r²SCAN gives Sr2ZnGa4Ge3 (P-4m2) a wavelength (dip in reflectance) of 410 nm and a reflectance (dip in reflectance) of 56 %.

r²SCAN predicts that MgPt2Zn5 (Immm, #71) has a wavelength (dip in reflectance) of 410 nm and a reflectance (dip in reflectance) of 49 %.

r²SCAN predicts that RhAg2Zn5 (I4/mmm, #139) has a wavelength (dip in reflectance) of 410 nm and a reflectance (dip in reflectance) of 48 %.

r²SCAN predicts that Sc4AlC2Sb (P-6m2, #187) has a wavelength (dip in reflectance) of 410 nm and a reflectance (dip in reflectance) of 35 %.